aqueous [As(C3H3O4)(OH)2], trigonal pyramidal, singlet, ligand bound by 1 carboxyl O, protonated at carboxyl O; ligand, in any protonation state: malonate / B3LYP-D4/C-PCM with no outer waters / As–O_carboxyl bond distance 1.952 Å / length of the shortest As–OH bond 1.777 Å / largest As–O(hydroxido) bond distance 1.799 Å